AlN [P63mc] (wurtzite structure, in biaxial tension in (0001), equal strains in the plane, free along its normal) was studied in DFT (PBEsol) (remark: past the peak, where the crystal may have given way), where its mean in-plane Cauchy stress at a biaxial strain of 7.2% equals 20.4 GPa.
silicon nitride [#176] (structure type: β-Si₃N₄, biaxial loading, εxx = εyy > 0, σzz = 0, z ⊥ (10-10)) was studied in DFT (PBEsol) (remark: past the peak, where the crystal may have given way), where its mean in-plane Cauchy stress at a biaxial strain of 12% equals 32.3 GPa.
Ge [Fd-3m] (in biaxial tension in (100), equal strains in the plane, free along its normal) was studied in RPBE, where its mean in-plane Cauchy stress at a biaxial strain of 0.8% equals 0.86 GPa, its mean in-plane Cauchy stress at a biaxial strain of 2% equals 2.00 GPa, its mean in-plane Cauchy stress at a biaxial strain of 4% equals 3.67 GPa, its mean in-plane Cauchy stress at a biaxial strain of 6% equals 5.03 GPa, its mean in-plane Cauchy stress at a biaxial strain of 8% equals 6.08 GPa and its mean in-plane Cauchy stress at a biaxial strain of 10% equals 6.94 GPa.
Within RPBE, nickel monosilicide [#62] (MnP structure with b < a < c, under (001) biaxial tension, equal in-plane strains, zero out-of-plane normal stress) (remark: not well converged with the k-mesh, so an early peak may not be real) is found to have a mean in-plane Cauchy stress at a biaxial strain of 0.8% of 2.15 GPa, a mean in-plane Cauchy stress at a biaxial strain of 2% of 5.07 GPa, a mean in-plane Cauchy stress at a biaxial strain of 4% of 8.66 GPa, a mean in-plane Cauchy stress at a biaxial strain of 6% of 10.9 GPa, a mean in-plane Cauchy stress at a biaxial strain of 8% of 12.2 GPa and a mean in-plane Cauchy stress at a biaxial strain of 10% of 13.6 GPa.